Calculated properties

the C49-titanium disilicide(001) surface (8.9 Å film) was studied in LDA (remark: doubtful), where its density of states within about 0.2 eV of the Fermi level equals 0.358 states/eV per atom.
Within PBEsol, a (001) thin film of AlPt (about 7 Å thick, with Ge for the outermost Al) is found to have a density of states within about 0.2 eV of the Fermi level of 0.380 states/eV per atom.